Formula  Case  Theory  Remark  Force pulling the Br back (at 13.3 fs) [eV/Å]  Force pulling the Br back (at 26.8 fs) [eV/Å]  Force pulling the Br back (at 40.3 fs) [eV/Å]  Force pulling the Br back (at 56.8 fs) [eV/Å]  Force pulling the Br back (at 73.3 fs) [eV/Å]  Force pulling the Br back (at 92.8 fs) [eV/Å]
rearranged form of amorphous Al2O3 with OH, then modified (OH replaced by Br: 0.9 per nm²)  recoil ejection of Br from the surface, kick along the outward normal to the Br atom, which has 1 Br-Al bond to the surface and lies 0.55 Å below the highest atom, 1.11 nm² cell at 0 K, one trajectory after a recoil of 6.992 eV  r²SCAN molecular dynamics  the fragment may still share charge with the slab where its flight was stopped; a learned potential made the glass  1.86  1.91  1.69  1.32  1.02  0.83